Computed values

When TaTi₂Co₆ [C222] is calculated with MACE-MPA-0 (machine-learned potential), the formation enthalpy is -0.18 eV per atom.
When SnTi₅N₈ [R-3m] is calculated with DFT (PBE), the formation enthalpy is -1.00 eV per atom.